First-principles data

C15 ZrNi2 | r2SCAN | formation energy from the elements: -0.39 eV/atom